DFT results

Task: estimate the transition-state theory on r2SCAN+rVV10 result for the reaction HfCp(OMe)3 → C8H13HfO3* + H* (by C-H scission; HfCp(OMe)3 = (cyclopentadienyl)trimethoxohafnium) at a full inhibitor layer of bis(dimethylamino)dimethylsilane (bound by SiMe2(NMe2)2 → SiC6H17N2* + ½ H2; 1.9 per nm²), less one molecule per cell, on bare Ru(0001) (1.57 nm² cell, gas at 10 Pa) (remark: not checked against measurements; with estimated vibrations).
Answer: Ea(from adsorbed state, 250 °C) in the Arrhenius rate law 0.55 eV, log10 of the prefactor of the reaction from the adsorbed state in s⁻¹ at 250 °C 13.1, log10 of the rate constant from the adsorbed state in s⁻¹ at 250 °C 7.8, lg(k_rev/s⁻¹), T = 250 °C 6.6 and log10 of the fraction of impinging molecules that react at 250 °C 0.0

Q: What does r2SCAN meta-GGA give for hydrogen interstitial (H_i) in low-density amorphous InGaZnO4, density 5.53 g/cc (total charge +1, hydroxyl with metal–O distances 1.91 Å (Ga), 2.01 Å (Zn), 2.41 Å (In), H lying 1.7 Å from the nearest other O) (remark: a learned potential made the glass; this method's wavenumbers just missed their lab check)?
A: The harmonic wavenumber of the O–H stretching mode is 3064 1/cm, the bond length d(O-H) is 0.996 Å and the q_Bader(H) is 0.62 e.